DFT-LDA run on In2CuMnS4 (space group Pmm2) finished: DOS near E_F (about ±0.4 eV) = 0.421 states/eV per atom, spin polarization near the Fermi level = -72.64 %, highest spin magnetic moment among all atomic sites = 3.838 μB
BEEF-vdW run on CrV2S4 (space group P-1) finished: DOS near E_F (about ±0.4 eV) = 0.544 states/eV per atom, highest spin magnetic moment among all atomic sites = 2.381 μB
HISS run on Sc3Ni2Cu (space group P-3m1), (0001) biaxial strain, ε = -2.4% finished: DOS near E_F (about ±0.4 eV) = 0.479 states/eV per atom, elastic strain energy = 10.15 meV atom⁻¹, half-trace of the in-plane stress tensor (compression negative) = -4.179 GPa
rev-vdW-DF2 run on Nb2Ti3S2Se8 (space group P3m1), lattice parameters set to Nb2Sn3S2Se8 values finished: DOS near E_F (about ±0.4 eV) = 0.597 states/eV per atom
hybrid DFT (HSE06) run on Ca2CoNi3 (space group C2/m), [010] axis strained by +3.6%, remaining dimensions unchanged finished: DOS near E_F (about ±0.4 eV) = 0.331 states/eV per atom, spin polarization near the Fermi level = -18.03 %, highest spin magnetic moment among all atomic sites = 1.933 μB
DFT (PBEsol) run on MnGe2 (space group P4/mmm), opposite spins on successive (110) layers finished: DOS near E_F (about ±0.4 eV) = 0.825 states/eV per atom, highest spin magnetic moment among all atomic sites = 0.000 μB, energy difference ΔE with respect to the ferromagnetically initialised state = 23.05 meV per Mn atom
DFT (r2SCAN) run on Y4ZnPdAu2Al8 (space group Cm), -1.5% uniaxial strain along [001] finished: DOS near E_F (about ±0.4 eV) = 0.331 states/eV per atom, elastic strain energy = 2.160 meV atom⁻¹, applied uniaxial stress (σ > 0 for tension) = -2.468 GPa
DFT (r2SCAN) run on Co6BSnPb (space group P4_2/mmc) finished: DOS near E_F (about ±0.4 eV) = 0.888 states/eV per atom, spin polarization near the Fermi level = -53.66 %, highest spin magnetic moment among all atomic sites = 1.401 μB
vdW-DF3-opt2 run on La3Ni2O6 (space group I4/mmm) finished: DOS near E_F (about ±0.4 eV) = 0.422 states/eV per atom
DFT (PBEsol) run on Mn3NP (space group Cmcm), opposite spins on successive (100) layers finished: DOS near E_F (about ±0.4 eV) = 0.817 states/eV per atom, highest spin magnetic moment among all atomic sites = 1.850 μB, energy difference ΔE with respect to the ferromagnetically initialised state = 36.53 meV per Mn atom
PBEsol+D3(BJ) run on Sn4S5Te3 (space group P3m1), +2% uniaxial strain along [1-100], other dimensions held finished: DOS near E_F (about ±0.4 eV) = 0.272 states/eV per atom
r2SCAN+rVV10 run on Al3B3N4As2 (space group P3m1) (remark: doubtful: the average over energy may be far from the value at the Fermi level itself, and can even change the other way) finished: DOS near E_F (about ±0.4 eV) = 0.092 states/eV per atom